First-principles data

bare (001) surface of monoclinic HfO2, surface Hf atom (bonded to 4 O, and to Cl of the adsorbate; 0.5 Å below the adsorbate-free surface's top heavy atom) beside reacted MoO2Cl2 (split into ClMoO2 (on Hf and O) and Cl (on Hf)), coverage 0.95 per nm²; PBEsol ΔSCF on r2SCAN+rVV10 geometries (remark: its lab check passed, but had no case like this; the surface is metastable, as it has a lower form; other products may be lower; less sure for a transition metal in a compound); core-level Hf 4f7/2 binding-energy shift (relative to the substrate's own line): 0.19 eV